A surface O atom (bonded to Si, and to Hf of the adsorbate; 0.5 Å below the adsorbate-free surface's top heavy atom; one of 3 alike) beside the adsorbed product of the step O-H* + (O)2Hf(C5H5)(NMe2)* → (O)3Hf(C5H5)* + HNMe2 (earlier: HfCp(NMe2)3 binds at O-H and loses NMe2 as HNMe2, then the grafted group loses NMe2 as HNMe2 to another O-H) on amorphous SiO<sub>2</sub> with 4.1 OH groups/nm² (surface coverage 0.69 nm⁻²) was studied in HSE06 ΔSCF on r2SCAN+rVV10 geometries (remark: its lab check passed, but had no case like this; one small patch, and a learned potential made the glass; the surface is metastable, as it has a lower form; the product may have lower forms), where its O 1s core ionization energy (relative to the vacuum level of the surface with no adsorbate, calibrated using one experimental peak) equals 537.07 eV and its XPS chemical shift of O 1s from the substrate component equals -1.10 eV.